[LAK on r2SCAN geometries] low-density amorphous InGaZnO₄ (4.75 g/cm³), Zn atom (bonded to 4 O; 3.67 Å from the defect) at interstitial H (charge -1; as a hydroxyl; nearest metals Zn at 2.5 Å, Zn at 2.5 Å, Zn at 3.2 Å, Ga at 3.6 Å and In at 3.6 Å) (remark: such values missed their lab check; a learned potential made the glass; metals trap two of the electrons, and in HSE06 such forms are almost never as stable as charge +1; the sign means little, as η is near 1): nuclear quadrupole coupling constant C_Q of ⁶⁷Zn = -25.8 MHz